Computed values

When Al2PAs in R3m, #160 ((0001) biaxial strain, ε = -1%) is calculated with PBEsol, the static dielectric constant ε0 is 11.

When AlB2N2P in P3m1, #156 is calculated with PBEsol (remark: doubtful), the static dielectric constant ε0 is 11.

We ran PBE on alpha-AlF3 in R-3c and found that its static dielectric constant ε0 is 5. As measured, it has a static permittivity of 6.

We ran PBE on thallous chloride (TlCl) in Fm-3m, #225 (remark: doubtful) and found that its static dielectric constant ε0 is 25. In the lab, TlCl (Pm-3m) shows a static permittivity of 31.9 (table mostly at 300 K).

When NbFeSb in F-43m is calculated with PBEsol (remark: doubtful), the static dielectric constant ε0 is 42.

When MgZn4S5 in R3m (+3% biaxial strain in the (0001) plane, other dimensions held) is calculated with r2SCAN, the static dielectric constant ε0 is 9.

When MgZnSe2 in P3m1, #156 (uniaxial [0001] strain of +1.5%) is calculated with PBEsol, the static dielectric constant ε0 is 9.

When trilithium bismuthide (Li3Bi) in P63/mmc, #194 is calculated with PBEsol (remark: doubtful), the static dielectric constant ε0 is 14.

We ran PBEsol on CdZn3Te4 in P-43m, #215 (remark: doubtful) and found that its static dielectric constant ε0 is 12.

When hexagonal cadmium(II) sulfide is calculated with PBEsol (remark: doubtful), the static dielectric constant ε0 is 10. As measured, it has a static permittivity of 9.53 (compressional-mode transducer orientation).

We ran PBEsol on Al3PAs2 in P3m1 (+2.4% biaxial strain in the (0001) plane) and found that its static dielectric constant ε0 is 12.

When CsSbP2O8 in P-3, #147 (uniaxial [0001] strain of +1.6%) is calculated with PBEsol, the static dielectric constant ε0 is 7.

When Sc2GaAlO6 in P-6m2, #187 is calculated with PBEsol, the static dielectric constant ε0 is 22.

We ran PBE on BeZnSe2 in P3m1, #156 (applied [0001]–[11-20] shear of +4.5%) and found that its static dielectric constant ε0 is 9.

When NaCl-type lithium iodide (at a pressure of 2 GPa) is calculated with PBEsol, the static dielectric constant ε0 is 11. Experimentally, LiI (Fm-3m) at ambient pressure has a static permittivity of 16.904 (300 K).

We ran PBEsol on beta-trisilicon tetranitride ((11-20) biaxial strain, ε = +1.6%) and found that its static dielectric constant ε0 is 8. Experiment gives unstrained Si3N4 (β, P63/m) a static permittivity of 7.9 (ceramic, 298 K).

When CdZn3S3Se in Cm (+0.8% biaxial strain in the (001) plane) is calculated with r2SCAN, the static dielectric constant ε0 is 9.

We ran PBEsol on Al5C3N in P63/mmc, #194 (under uniaxial strain of +2% in the [0001] direction, other dimensions fixed) and found that its static dielectric constant ε0 is 21.

We ran LDA on rocksalt lithium chloride ((111) biaxial strain, ε = +2%) and found that its static dielectric constant ε0 is 12. Experimentally, unstrained LiCl (NaCl type, Fm-3m) has a static permittivity of 12 (infrared reflectivity oscillator fit).

We ran PBEsol on hafnium zirconate (HfZrO4) in P4/mmm, #123 and found that its static dielectric constant ε0 is 37. As measured, Hf0.5Zr0.5O2 (alloy, Pca21) has a static permittivity of 36 (10 nm film, 1 kHz, zero bias, oxygen-rich (10 s ozone dose), ferroelectric, small-signal capacitance).

When Al3GaP4 in Cm, #8 (uniaxial [010] strain of +3.6%) is calculated with PBEsol, the static dielectric constant ε0 is 11.

When defect chalcopyrite HgGa2Se4 in I-4 (+1.5% uniaxial strain along [001], other dimensions held) is calculated with PBEsol (remark: doubtful), the static dielectric constant ε0 is 14.

When MgBeO2 in P3m1, #156 (under uniaxial strain of +1.5% in the [1-100] direction, other dimensions fixed) is calculated with PBEsol, the static dielectric constant ε0 is 12.

When In2GaAlO6 in R3, #146 is calculated with PBEsol, the static dielectric constant ε0 is 13.